DFT results

With DFT-PBEsol, we obtain for Cu3Ni2 (C2/m) (ε_biax = +1.5% in the (100) plane, all other strains zero) an average of the two in-plane principal stresses (tension taken as positive) of 6.125 GPa.

With DFT (LDA), we obtain for GaGe2SbTe5 (P3m1) ((0001)-plane biaxial strain: -3%) an average of the two in-plane principal stresses (tension taken as positive) of -2.628 GPa.

Calculations on Nd2O2Sb (I4/mmm) ((110)-plane biaxial strain: +2%) with DFT-PBE (remark: doubtful: the cell may not be fully relaxed) yield an average of the two in-plane principal stresses (tension taken as positive) of 1.896 GPa.

With DFT-PBEsol, we obtain for BaPbHf2O6 (P4/mmm) (+1.6% biaxial strain in the (001) plane) an average of the two in-plane principal stresses (tension taken as positive) of 5.790 GPa.

With DFT-PBEsol, we obtain for Al2LaLuO6 (R32) (ε_biax = +2.4% in the (0001) plane, all other strains zero) an average of the two in-plane principal stresses (tension taken as positive) of 11.46 GPa.

With DFT (LDA), we obtain for ordered Ba0.5Sr0.5TiO3 (Fm-3m) ((001)-plane biaxial strain: +3%) an average of the two in-plane principal stresses (tension taken as positive) of 10.33 GPa.

With DFT-PBE, we obtain for W2MoO9 (P-3m1) (+3% biaxial strain in the (0001) plane) an average of the two in-plane principal stresses (tension taken as positive) of 8.274 GPa.

With DFT-PBE, we obtain for R-Nb2O5 (C2/m) (+2% biaxial strain in the (001) plane, other dimensions held) an average of the two in-plane principal stresses (tension taken as positive) of 7.777 GPa.

With DFT (LDA), we obtain for ordered CuIn0.25Ga0.75O2 (C2/m) (ε_biax = +1.6% in the (001) plane, all other strains zero) an average of the two in-plane principal stresses (tension taken as positive) of 6.852 GPa.

Calculations on Ge5SiN8 (F-43m) (-2% biaxial strain in the (001) plane) with DFT-PBEsol yield an average of the two in-plane principal stresses (tension taken as positive) of -9.676 GPa.

With DFT-PBEsol, we obtain for LuO8Ta2Y (P2) ((010)-plane biaxial strain: +2.4%) an average of the two in-plane principal stresses (tension taken as positive) of 7.468 GPa.

With DFT-PBEsol, we obtain for TiNb3CN3 (P4/mmm) (-2% biaxial strain in the (001) plane) an average of the two in-plane principal stresses (tension taken as positive) of -16.77 GPa.

With DFT (LDA), we obtain for Ge6SiSn5 (P3m1) ((11-20)-plane biaxial strain: -2%) an average of the two in-plane principal stresses (tension taken as positive) of -2.717 GPa.

Calculations on ordered Zr0.25Hf0.75O2 (C222) (ε_biax = +2% in the (010) plane, all other strains zero) with DFT-PBEsol yield an average of the two in-plane principal stresses (tension taken as positive) of 8.530 GPa.

With DFT-PBE, we obtain for BaCu2Se4Sn (Ama2) ((100)-plane biaxial strain: -0.8%) (remark: doubtful) an average of the two in-plane principal stresses (tension taken as positive) of -0.353 GPa.

Calculations on AlMg14Sb (P-6m2) ((10-10)-plane biaxial strain: -2.4%) with BLYP yield an average of the two in-plane principal stresses (tension taken as positive) of -1.563 GPa.

With DFT-PBEsol, we obtain for t-HfO2 (ε_biax = -3% in the (001) plane, all other strains zero) an average of the two in-plane principal stresses (tension taken as positive) of -22.25 GPa.

With DFT-PBE, we obtain for ordered Ba0.5Sr0.5HfO3 (P4/mmm) (ε_biax = +2% in the (001) plane, all other strains zero) an average of the two in-plane principal stresses (tension taken as positive) of 7.162 GPa.

Calculations on PdAg5Sn2 (Pmm2) (+3% biaxial strain in the (100) plane) with DFT-PBE yield an average of the two in-plane principal stresses (tension taken as positive) of 3.237 GPa.

Calculations on L10 PtZn (P4/mmm) (-2% biaxial strain in the (001) plane) with DFT (LDA) (remark: doubtful) yield an average of the two in-plane principal stresses (tension taken as positive) of -4.748 GPa.

Calculations on ordered Sn0.5Si0.5O2 (P63) ((0001)-plane biaxial strain: -2%) with rigid-ion Morse (force field) yield an average of the two in-plane principal stresses (tension taken as positive) of -1.517 GPa.

With DFT (r2SCAN), we obtain for GeSn2Te3 (P-3m1) ((11-20)-plane biaxial strain: +2%) an average of the two in-plane principal stresses (tension taken as positive) of 1.854 GPa.

Calculations on CNi3Zn (Pm-3m) ((001)-plane biaxial strain: +3%) with DFT-PBE (remark: doubtful) yield an average of the two in-plane principal stresses (tension taken as positive) of 9.993 GPa.

With DFT-PBE, we obtain for Ag11CuSn4 (Pmm2) ((001)-plane biaxial strain: +2.4%) an average of the two in-plane principal stresses (tension taken as positive) of 2.181 GPa.

Calculations on Pt4Ru (I4/mmm) ((001)-plane biaxial strain: -0.75%) with DFT-PBE yield an average of the two in-plane principal stresses (tension taken as positive) of -2.766 GPa.

With DFT (LDA), we obtain for MgSe6Zn5 (P3m1) (ε_biax = +1.6% in the (10-10) plane, all other strains zero) an average of the two in-plane principal stresses (tension taken as positive) of 2.339 GPa.

Calculations on I2K2Na2O (I4/mmm) (ε_biax = +3.6% in the (001) plane, all other strains zero) with DFT-PBEsol yield an average of the two in-plane principal stresses (tension taken as positive) of 1.085 GPa.

With DFT (r2SCAN), we obtain for ordered Cd0.1Zn0.9 (Amm2) ((001)-plane biaxial strain: -1.5%) an average of the two in-plane principal stresses (tension taken as positive) of -0.433 GPa.

With DFT-PBEsol, we obtain for GeN4Si2 (P21/m) (ε_biax = -3.6% in the (001) plane, all other strains zero) an average of the two in-plane principal stresses (tension taken as positive) of -21.76 GPa.

Calculations on Ge4Sn3Te7 (C2/m) ((010)-plane biaxial strain: -3%) with DFT (r2SCAN) yield an average of the two in-plane principal stresses (tension taken as positive) of -3.679 GPa.

Calculations on NaPb3 (P4/mmm) (-2.25% biaxial strain in the (110) plane, other dimensions held) with DFT-PBEsol yield an average of the two in-plane principal stresses (tension taken as positive) of -2.131 GPa.

With PBE+D3(BJ), we obtain for nevskite (BiSe) ((0001)-plane biaxial strain: -1.5%) an average of the two in-plane principal stresses (tension taken as positive) of -1.112 GPa.